DFT results

formula & space group & theory & volume-normalised absorption cross-section of a small spherical particle in water over 400–700 nm [μm²/μm³] & volume-normalised absorption cross-section of a small spherical particle in water over 700–1350 nm [μm²/μm³] \\
\hline
Ta6Ru5Rh intermetallic & C2/m, #12 & r²SCAN & 8.0 & 3.8 \\
ZrSi2-type titanium digermanide & - & r²SCAN & 8.5 & 3.4 \\